Within PBE, the Si3C2Ge (100) surface (Imm2, no. 44) (7.8 Å thick) is found to have an E_vac − E_VBM of 5.24 eV.

Within PBEsol+D3, SiGe5N8 (Pm) (remark: doubtful: it includes the strain energy of another functional's geometry) is found to have an E_mix (ref. Si3N4 and Ge3N4, both P63/m) of 11.17 meV per atom.